First-principles data

crystal, system, method, remark, energy of the final state relative to the neutral site alone and H2 in the gas [eV]
O-vacancy defect near the interface of an amorphous Al2O3 film on amorphous InGa3Zn2O8, "0.4 Å into the amorphous Al2O3 from interface 2, total charge 0, reaction: among the atoms of the O vacancy + H2, a step that breaks Ga-H, Zn-O, Zn-O, O-Al and O-H and forms Ga-H, Zn-O, Zn-O, O-Al, Al-H, Al-O and Al-H", RPBE, one path at one site in one model; not checked against measurements, 0.35
regular Al-O bond near the interface of amorphous Al2O3 on β-Ga2O3(-201), "1.7 Å into the amorphous Al2O3 from interface 1, total charge 0, reaction: among the atoms of Al-O + H2, a step that breaks Al-O and forms Al-H", r²SCAN+rVV10, one path at one site in one model; an end point may not be fully relaxed; not checked against measurements, 2.08
"near-interfacial V_O in model 2 of an amorphous SiO2/InGaZnO4 bilayer, both layers amorphous", "1.3 Å into the amorphous InGaZnO4 from interface 2, total charge 0, reaction: the O vacancy + H2 → 2 H on its cations", RPBE, one path at one site in one model; an end point may not be fully relaxed; not checked against measurements, 0.92